Compound	Space group	Case	Method	Remark	Result
Hf2TiTe6	P-31m	-	r2SCAN+D3(BJ)	-	density of electronic states g(E) within roughly 0.4 eV on either side of the Fermi level 0.377 states/eV per atom; energy of mixing ΔE_mix (reference states: TiTe2 and HfTe2, both in space group P-3m1) 10.34 meV atom⁻¹
MgZnSSe	Pm	Ga(Zn) defect (next to 1 S and 3 Se), 12.5% Ga-doped	revM06	-	theoretical maximum gap around the Fermi energy 2.394 eV; theoretical E_gap (HOMO-LUMO) 1.430 eV; M_tot per cell 0.999 μB; maximum local spin moment 0.292 μB
Ti5TaN6	C2/m	-	vdW-DF-cx	-	density of electronic states g(E) within roughly 0.4 eV on either side of the Fermi level 0.430 states/eV per atom
Y2Cu7Al	P-4m2	Fe substituting for Cu (site 2 of 5), 1 in 28	MACE-MPA-0 (machine-learned potential)	-	substitutional energy 0.71 eV
monoclinic NaOH	P2_1/m	V(O)^{0} defect, 24-atom host supercell, chemical potentials taken from the elemental phases	r2SCAN meta-GGA	-	E_form 3.80 eV
Ru3CoNi2Al6	I4/mmm	neutral Al-on-Ru antisite (site 2 of 2), 24-atom cell, from the pure elements	r2SCAN-L	doubtful: it includes the strain energy of another functional's geometry	E_form 2.06 eV
Ni5Si(001) surface	Pmmn	film 9.8 angstroms in thickness	MS-PBEl	doubtful: it includes the strain energy of another functional's geometry	γ_surf 2.47 J m-2
Hf2ZrS4Se2	-	isolated sheet	HSE12	-	theoretical maximum gap around the Fermi energy 2.009 eV; theoretical E_gap (HOMO-LUMO) 2.009 eV
In3Sn	Pm-3m	(111) surface, 8.1 Å film	DFT (PBEsol)	-	γ_surf 0.40 J m-2
RuCo2Al(110) surface	Fm-3m	film 6.1 angstroms in thickness	HSE06 hybrid DFT	-	density of electronic states g(E) within roughly 0.2 eV on either side of the Fermi level 0.440 states/eV per atom; spin polarisation near the Fermi level -31.34 %; maximum local spin moment 2.013 μB
L12 TaCo3	Pm-3m	-	PBEsol+DMFT	-	highest long-lived on-site d-electron moment in the paramagnetic (PM) phase 0.220 μB; largest instantaneous d-shell magnetic moment 1.440 μB
Fe3Te4	R-3	Cl(Te) defect (3-fold site), sublattice concentration 1/16	DFT-LDA	-	density of electronic states g(E) within roughly 0.4 eV on either side of the Fermi level 0.854 states/eV per atom; spin polarisation near the Fermi level 3.51 %; M_tot per cell 21.89 μB; maximum local spin moment 2.123 μB
Ca3LaTi4O12	Pm	S substituting for O (site 4 of 8), 1 in 24	SevenNet-l3i5 (machine-learned potential)	-	substitutional energy 4.05 eV
Ba3TiSn2O9	P-3m1	Ga(Sn) defect, sublattice concentration 1/4	HSE06 hybrid DFT	-	theoretical maximum gap around the Fermi energy 4.293 eV; theoretical E_gap (HOMO-LUMO) 0.000 eV
Ru5AuGa6(001) surface	Immm	film 6.4 angstroms in thickness	HSE06 hybrid DFT	-	theoretical band gap E_g 0.00 eV
stannite-type Cu2HgSnTe4	-	-	r2SCAN meta-GGA	-	formation energy -0.19 eV atom⁻¹
Sr2PdSn3	Fmmm	-	r2SCAN meta-GGA	-	density of electronic states g(E) within roughly 0.4 eV on either side of the Fermi level 0.419 states/eV per atom
V4N3	-	(100) thin film, thickness ≈ 8 Å, Fe substituted for the outermost V	r2SCAN meta-GGA	doubtful	electron work function 4.17 eV
WRu2Al(110) surface	P4/mmm	film 8.4 angstroms in thickness	r2SCAN meta-GGA	-	theoretical band gap E_g 0.00 eV
BiSb5Se6Te3	Cm	isolated sheet, 2L	HSE06+D3(BJ)	-	VBM depth below vacuum 5.60 eV
Hf5Sn4	P63/mcm	Sb substituting for Sn (8-fold site), 1 in 16	DFT (PBEsol)	-	density of electronic states g(E) within roughly 0.4 eV on either side of the Fermi level 0.492 states/eV per atom
PuRh3	Pm-3m	V(Pu)^{0} defect, 32 atoms per supercell	DFT (PBEsol)	doubtful	density of electronic states g(E) within roughly 0.4 eV on either side of the Fermi level 2.004 states/eV per atom; spin polarisation near the Fermi level 57.96 %; M_tot per cell 21.97 μB
CdSbI	P21/m	-	rVV10	-	length of lattice vector a 5.022 Å; lattice parameter b 4.394 Å; unit-cell parameter c 10.98 Å; mass per unit volume 5.080 g cm⁻³; mean distance to the closest neighbouring atom 2.856 Å; ∠(a, c) of the conventional cell 103.0 °
TiTaCo2Al2	Pm	-	r2SCAN meta-GGA	-	atomic volume 13.8 Å^3/atom
Nb2Mo3(0001) surface	R-3m	film 9.2 angstroms in thickness	r2SCAN+rVV10	-	density of electronic states g(E) within roughly 0.2 eV on either side of the Fermi level 0.967 states/eV per atom
Pd2Au2Ag3	C2/m	(100) surface, 8.8 Å film	HSE06 hybrid DFT	doubtful: it includes the strain energy of another functional's geometry	γ_surf 1.23 J m-2
Sc5Co4Pd	P4/mmm	(110) surface, 8.7 Å film	HSE06 hybrid DFT	doubtful: it includes the strain energy of another functional's geometry	γ_surf 1.88 J m-2
U2Ir2In	P4/mbm	Sn substituting for In, 1 in 6	DFT (PBEsol)	-	length of lattice vector a 7.596 Å; unit-cell parameter c 3.463 Å; ⟨d⟩ from the doped site to its 14 NNs 3.239 Å; change in cell volume per atom 0.077 %
Mg4ZnIn5	P-1	neutral Mg interstitial, 30-atom cell, from the pure elements	DFT (PBEsol)	doubtful: a label or description may not fit the structure that was computed	E_form 0.51 eV
HfNi8(110) surface	I4/mmm	film 10.7 angstroms in thickness	HISS	-	magnetization M 0.58 Bohr magnetons per atom
BaZnCr2O8	R-3	V(Ba)^{0} defect, 48-atom host supercell, chemical potentials taken from the elemental phases	DFT (PBEsol)	-	E_form 10.63 eV
Sc3Sb2S	P-3m1	Sb(Sc)^{0} defect (next to 6 Sb), 24-atom host supercell, chemical potentials taken from the elemental phases	PET-OMat-S (machine-learned potential)	-	E_form 3.11 eV